Formula	Symmetry	System	Method	Remark	Result
Ga2AlAsNP	C2221	-	PBE+D3(BJ)	doubtful: it includes the strain energy of another functional's geometry	mixing energy relative to Ga2AlAs2P and Ga2AlN2P in the I-4m2 structure 39.39 meV atom⁻¹
CuNi3	-	(111) slab, about 8 Å thick, with Ag for the outermost Cu	GGA-PBEsol	-	average nearest-neighbor distance 2.428 Å; vertical distance between the top and bottom atoms 6.867 Å; d_NN between a substituted site and the rest of the film 2.510 Å
Mg2CdAs2	P-4m2	magnesium-site silver (AgMg), 12.5% Ag	GGA-PBE	-	DOS near E_F (about ±0.4 eV) 0.203 states/eV per atom
TiNiSi2	Pmn21	Hf substituting for Ti, 25% Hf	rSCAN	-	DOS near E_F (about ±0.4 eV) 0.347 states/eV per atom